{"compound": "HfMgN2", "space_group": "R-3m, no. 166", "method": "r2SCAN", "lattice parameter along the a axis [Å]": 3.173, "lattice constant c [Å]": 15.31, "mass per unit volume [g/cm3]": 8.616, "average nearest-neighbor distance [Å]": 2.213, "shortest Hf–neighbor distance in the first coordination shell [Å]": 2.194, "distance from hafnium to the furthest atom in its first coordination sphere [Å]": 2.194}
{"compound": "AuBr3ClKRb", "space_group": "Pm, no. 6", "method": "r2SCAN", "average volume per atom [Å³ per atom]": 34.8}
{"compound": "Sc4TiVPt6", "space_group": "C2/m", "method": "PBEsol", "average volume per atom [Å³ per atom]": 16.4}
{"compound": "CN5Ti5V", "space_group": "P3m1, no. 156", "method": "PBEsol", "heat of formation [eV/atom]": -1.64}
{"compound": "wurtzite ZnSe", "space_group": "P63mc", "system": "+1.8% shear strain between [11-20] and [1-100]", "method": "HSE06", "computed minimum direct energy gap [eV]": 2.427, "measured": "unstrained ZnSe (wurtzite, P63mc): band gap = 2.8 eV (0 K, direct)"}
{"compound": "ordered Mg0.6Zn0.4O", "space_group": "Immm, no. 71", "method": "HSE06", "computed energy band gap [eV]": 4.49}
{"compound": "AsBaHMg", "space_group": "P4/nmm, no. 129", "method": "PET-MAD-S 1.6 (machine-learned potential)", "heat of formation [eV/atom]": -0.99}
{"compound": "F2LaLuSe2", "space_group": "Amm2, no. 38", "method": "HSE06", "average volume per atom [Å³ per atom]": 23.9}
{"compound": "FS3SbSe2", "space_group": "P1, no. 1", "method": "rVV10", "bulk elastic modulus [GPa]": 18}
{"compound": "Cu3HfMnZn", "space_group": "R3m, no. 160", "method": "PBEsol", "remark": "not the ground state", "bulk elastic modulus [GPa]": 145}
{"compound": "Al3La2Zn", "space_group": "R-3m, no. 166", "system": "fixed Sc2ZnAl3 cell", "method": "HISS", "density of states N(E) averaged over approximately EF ± 0.2 eV [states/eV per atom]": 0.336}
{"compound": "HfIn6La2Zn3", "space_group": "C2/m, no. 12", "method": "SOGGA", "density of states N(E) averaged over approximately EF ± 0.4 eV [states/eV per atom]": 0.405, "formation energy referenced to the P4/mmm phases of HfZnIn2 and LaZnIn2 [meV per atom]": 13.56}